{"compound": "trigonal Y3Zr2N4", "space_group": "P-3m1", "system": "V_N^{0} center (site 1 of 2), supercell size: 36 atoms", "method": "DFT-r2SCAN", "mean radial shift ⟨Δr⟩ of the defect's first neighbours (negative if inward) [angstrom]": 0.071, "largest displacement magnitude among host-lattice atoms [angstrom]": 0.088}